According to r2SCAN meta-GGA, Ca3 Ni8 Zn1 (R3m) has a nearest neighbours (Ni–Ni) of 2.41 Å, a nearest neighbours (Ca–Ni) of 2.77 Å and a nearest neighbours (Ni–Zn) of 2.78 Å.
According to r2SCAN+rVV10, B1 O3 Sb1 (P-1) has a nearest neighbours (B–O) of 1.36 Å and a nearest neighbours (Sb–O) of 1.98 Å.